Computed values

Q: What does PET-OMAD-S (machine-learned potential) give for Cd5SSe3Te (I4mm, no. 107)?
A: The G_Hill is 22.90 GPa, the VRH-averaged elastic modulus E is 60.98 GPa, the elastic stiffness c11 is 98.45 GPa, the elastic stiffness c12 is 54.24 GPa, the elastic stiffness c13 is 46.67 GPa and the elastic stiffness c33 is 66.61 GPa.

Q: What does r²SCAN give for Zn2ScHf (Fm-3m, no. 225) (in the unit cell of HfTiZn2) (remark: without LO-TO splitting)?
A: The maximum zone-center phonon frequency (no LO-TO splitting) is 266 1/cm.

Task: estimate the DFT-LDA result for Pd2LaSi (R-3m, no. 166).
Answer: atomic volume 19.2 Å³/atom

Task: estimate the GGA-PBEsol result for Li5AgSb2O8 (P-4).
Answer: formation energy -1.51 eV/atom